First-principles data

monoclinic ordered NbAs0.375P0.625 in No. 8, neutral phosphorus on the niobium site (site 7 of 8), 32-atom supercell, referenced to the pure elements | PET-MAD-S 1.6 (machine-learned potential) | formation energy: 3.69 eV
trigonal Mo1 Se1 Te1 in No. 164, atomically thin sheet, 1-layer | GGA-PBE (remark: doubtful) | electron affinity: 3.45 eV
trigonal ordered Mg0.5Zn0.5O (11-20) in No. 156, 9.8 Å thick | LDA (remark: doubtful: it includes the strain energy of another functional's geometry) | surface energy: 1.36 J/m2
monoclinic Mg2 O3 Zn1 in No. 11 | GGA-PBEsol | formation energy: -2.30 eV/atom
alpha-tin monoxide, atomically thin sheet, 2 monolayers | r2SCAN+D3(BJ) | electron affinity: 3.46 eV [observed: SnO (P4/nmm): electron affinity 3.8 eV (printed film about 4 nm thick, UPS)]
KNiS2 in C2/c, (001) surface, 5.1 Å film | GGA-PBE | surface energy: 0.36 J/m2
theta-alumina (001), 21.9 Å thick | PBE+rVV10L | ionization potential: 6.59 eV
trigonal Co2 Cu2 Ni1 in No. 156, lithium at the copper position (site 4 of 4), 25% Li doping | GGA-PBEsol | lattice constant a: 2.474 Å | lattice constant c: 20.45 Å | mean distance from the doped site to its 12 nearest neighbours: 2.533 Å | change in volume per atom: 0.879 %
ZrNbO4 in P-4m2, neutral Nb-on-Zr antisite, 24-atom cell, from the pure elements | GGA-PBE | formation energy: 3.25 eV
orthorhombic PtGe2 (platinum digermanide) in No. 58, (010)-oriented surface, 12.4 Å thick | LDA | work function: 4.83 eV
orthorhombic ordered TaW0.5Mo1.5 in No. 38 | PET-MAD-S 1.6 (machine-learned potential) | volume: 16.4 Å³/atom
trigonal C1 Nb1 V1 in No. 156, neutral niobium vacancy, 27 atoms per supercell | GGA-PBEsol | density of states within about 0.4 eV of the Fermi level: 0.646 states/eV per atom